crystal & symmetry & system & theory & result \\
\hline
ordered In0.125Ga0.875As & F-43m, cubic & - & r2SCAN meta-GGA & Frohlich mass (hole) 0.39 m_e; Frohlich mass (electron) 0.044 m_e \\
CoMnO4 & Pmc2_1, orthorhombic & at T = 600 K & r2SCAN+U+rVV10 & median speed (heat carriers along the best direction) 4.5 km/s; median lifetime (heat carriers along the best direction) 5.3 ps \\
CoK2O2 & P2_1/c, monoclinic & - & r2SCAN+U & isochoric specific heat at 298 K 0.647 J/(g K) \\
Cl7Cs3Mg2 & I4/mmm, tetragonal & conduction electrons & r2SCAN + SOC & Seebeck coefficient at 600 K (doping 1e+18 per cm³) -488 μV/K; Seebeck coefficient at 600 K (doping 1e+19 per cm³) -292 μV/K; Seebeck coefficient at 600 K (doping 1e+20 per cm³) -119 μV/K \\